Computed values

Task: estimate the r²SCAN result for substitutional calcium on the tin site (Ca_Sn) in rutile SnO₂.
Answer: QTAIM charge of the Ca atom with the defect in the 0 charge state 1.57 e and QTAIM charge of the Ca atom with the defect in the -2 charge state 1.58 e

Task: estimate the r²SCAN result for Ca on Sr's site in Aurivillius-phase SrBi2Ta2O9 [Cmc21] (remark: this charge state isn't settled).
Answer: QTAIM charge of the Ca atom with the defect in the +2 charge state 1.63 e

Q: What does r2SCAN+rVV10 give for a top Ca atom (originally bonded to 7 F) carrying 2 acac (the surface has 2 F fewer) on CaF₂(111) surface (surface unit cell of 1.52 nm²) (remark: crowded by its periodic images)?
A: The net Bader charge on the Ca atom is 1.70 e, the total Bader charge on the ligands is -1.70 e, the outward atomic displacement of Ca is 0.12 Å, the shortest Ca–surface bond length is 2.33 Å and the number of remaining Ca–surface bonds is 6.

Q: What does r2SCAN+rVV10 give for a neutral Ca atom on Ga's site in H-covered 2×2 GaN(0001) with adsorbed N adatoms (surface cell area 1.05 nm²) (remark: the polar slab has an unscreened field)?
A: The Bader charge of the Ca atom (in the top atomic layer (a site that bears an adatom)) is 1.53 e, the Bader charge of the Ca atom (in the third atomic layer) is 1.49 e and the Bader charge of the Ca atom (in the fifth atomic layer) is 1.45 e.

Task: estimate the r²SCAN result for Ca on In's site in bixbyite In2O3 [Ia-3] (on the 24d site with 6 O neighbours at a mean 2.19 Å).
Answer: QTAIM charge of the Ca atom with the defect in the -1 charge state 1.57 e

Q: What does r²SCAN give for substitutional calcium on the lead site (Ca_Pb) in orthorhombic perovskite PbZrO₃ [Pbam] (4h site, CN = 8 (O), d_avg = 2.73 Å) (remark: this charge state isn't settled)?
A: The QTAIM charge of the Ca atom with the defect in the 0 charge state is 1.63 e and the QTAIM charge of the Ca atom with the defect in the -2 charge state is 1.61 e.

Q: What does r2SCAN+rVV10 give for a top Ca atom (originally bonded to 5 O) carrying 1 Me2amd (the surface has 1 H on its O atoms; Me2amd = N,N'-dimethylacetamidinate) on clean CaO(100) (surface unit cell of 1.37 nm²)?
A: The net Bader charge on the Ca atom is 1.55 e, the total Bader charge on the ligands is -0.84 e, the outward atomic displacement of Ca is 0.11 Å, the shortest Ca–surface bond length is 2.31 Å and the number of remaining Ca–surface bonds is 5.